DFT results

Crystal, Symmetry, System, Functional, Remark, Formation energy [eV]
monoclinic Hf3GeO8, P2/m, "neutral germanium antisite on the hafnium site (Ge_Hf) (site 2 of 2), 24-atom supercell, referenced to the pure elements", vdW-DF-cx, doubtful: it includes the strain energy of another functional's geometry, 6.35
hexagonal V2Ru3Ir3, P-6m2, "neutral vanadium antisite on the ruthenium site, 24-atom supercell, referenced to the pure elements", PBEsol, -, -0.54
HgZn6Te7, P1, "neutral Te vacancy (site 5 of 7), 28-atom cell, from the pure elements", PBEsol, -, 3.03
orthorhombic TiTaPt2Al4, Pmm2, "neutral platinum vacancy (V_Pt) (next to 6 Al, 2 Pt, 2 Ta and 2 Ti), 32-atom supercell, referenced to the pure elements", r2SCAN+D3(BJ)-ATM, doubtful: it includes the strain energy of another functional's geometry, 3.06
tetragonal WPt6Ag, P4/mmm, "neutral platinum vacancy (V_Pt) (next to 8 Pt and 4 W), 32-atom supercell, referenced to the pure elements", optB88-vdW, doubtful: it includes the strain energy of another functional's geometry, 0.95
orthorhombic KAgCO3, Pcca, "neutral interstitial oxygen (O_i), 24-atom supercell, referenced to the pure elements", PBEsol, -, 1.69
tetragonal Ca2Pt4AgGa3, P-4m2, "neutral platinum vacancy (V_Pt) (site 1 of 3), 30-atom supercell, referenced to the pure elements", optB88-vdW, doubtful: it includes the strain energy of another functional's geometry, 1.49
orthorhombic TlBr, -, "neutral bromine vacancy (V_Br), 24-atom host supercell, Br-rich regime", r2SCAN+rVV10, -, 3.40
Ca3PdGa3Ge2, P31m, "neutral Ge-on-Pd antisite, 54-atom cell, from the pure elements", r2SCAN, -, 0.89
monoclinic Rb2PtAs2, C2/c, "neutral interstitial platinum (Pt_i), 30-atom supercell, referenced to the pure elements", PET-OMat-S (machine-learned potential), -, 0.45
tetragonal FrTl2Cl3, I4/mmm, "neutral chlorine vacancy (V_Cl) (next to 1 Fr and 5 Tl), 30-atom supercell, referenced to the pure elements", LDA, doubtful: it includes the strain energy of another functional's geometry, 3.49
hexagonal CrV2WN4, P-6m2, "neutral vanadium vacancy (Vac_V), 32-atom supercell, referenced to the pure elements", PET-OMat-S (machine-learned potential), -, 2.73
SnGeSi6, Pmm2, "neutral Ge vacancy, 32-atom cell, from the pure elements", LDA, doubtful: it includes the strain energy of another functional's geometry, 3.49
trigonal Na2SO3, P-3, "neutral interstitial oxygen (O_i), 36-atom supercell, referenced to the pure elements", LDA, doubtful: it includes the strain energy of another functional's geometry, -2.89
triclinic Se2S, P1, "neutral selenium antisite on the sulfur site (Se_S) (site 1 of 2), 36-atom host supercell, S-rich regime", PET-MAD-S 1.6+D3(BJ) (machine-learned potential), -, 0.07
orthorhombic ZrAuInSn, Pmmm, "neutral zirconium vacancy (V_Zr), 32-atom supercell, referenced to the pure elements", PBEsol, -, 1.33
Ni3Au2CuSn6, P-3m1, "neutral Au vacancy, 36-atom cell, from the pure elements", PBEsol, -, 1.15
monoclinic Sn2Si5C, Pm, "neutral tin antisite on the silicon site (Sn_Si) (site 4 of 5), 32-atom supercell, referenced to the pure elements", HSE06, doubtful: it includes the strain energy of another functional's geometry, -0.73
MgSc2Au4In, R-3m, "neutral In vacancy, 32-atom cell, from the pure elements", HSE06, doubtful: it includes the strain energy of another functional's geometry, 1.89
hexagonal ZrFe6P4, P-6m2, "neutral phosphorus vacancy (V_P) (6-fold site), 33-atom supercell, referenced to the pure elements", MS0, doubtful: it includes the strain energy of another functional's geometry, 2.42
rhombohedral Ca2S, R-3m, "neutral sulfur vacancy (V_S), 24-atom host supercell, Ca-rich regime", PET-MAD-S 1.6 (machine-learned potential), -, 0.34
tetragonal HfZr6In, P4/mmm, "neutral zirconium vacancy (V_Zr) (next to 4 In and 8 Zr), 32-atom supercell, referenced to the pure elements", r2SCAN, -, 1.75
orthorhombic ZrAu3, Pmmn, "neutral interstitial gold (Au_i), 32-atom host supercell, Zr-rich regime", r2SCAN+D3(BJ)-ATM, doubtful: it includes the strain energy of another functional's geometry, 4.43
tetragonal HfPd9Bi2, P4/mmm, "neutral interstitial hafnium (Hf_i), 24-atom supercell, referenced to the pure elements", PET-MAD-S 1.6 (machine-learned potential), -, 5.27
orthorhombic Rb2As3, Fmmm, "neutral interstitial oxygen (O_i), 30-atom host supercell, Rb-rich regime", r2SCAN+D4, -, -2.01
monoclinic In3Ga2AlP6, Pm, "neutral gallium vacancy (V_Ga) (site 2 of 2), 24-atom supercell, referenced to the pure elements", PBEsol+D3(BJ), doubtful: it includes the strain energy of another functional's geometry, 4.57
orthorhombic Cs2TiSb2, Ibam, "neutral cesium vacancy (V_Cs), 30-atom supercell, referenced to the pure elements", HSE06, doubtful: it includes the strain energy of another functional's geometry, 1.82
tetragonal Pd5Se8, I-4m2, "neutral interstitial selenium (Se_i), 26-atom host supercell, Pd-rich regime", PBEsol, -, 0.67
tetragonal Pd15CuIn4, P4/mmm, "neutral interstitial nitrogen (N_i), 40-atom supercell, referenced to the pure elements", PBEsol, -, 1.38
rhombohedral Zr3N, R-3c, "neutral zirconium vacancy (V_Zr), 32-atom host supercell, N-rich regime", r2SCAN, -, 2.33
monoclinic YCuSe2, P21/c, "neutral interstitial lithium (Li_i), 32-atom supercell, referenced to the pure elements", PBEsol, -, 0.15
orthorhombic InPb2I5, Fmmm, "neutral lead vacancy (V_Pb), 32-atom supercell, referenced to the pure elements", r2SCAN, -, 2.92